InGaZnO$_{4}$ (amorphous, low density, 4.75 g/cm³), Ga atom (bonded to 4 O at 1.80 to 1.85 Å), melt-quench model no. 3, without defects / DFT-r2SCAN (remark: such values missed their lab check; a learned potential made the glass) / C_Q (e²qQ/h) of ⁷¹Ga: 15.3 MHz / η$_{Q}$: 0.59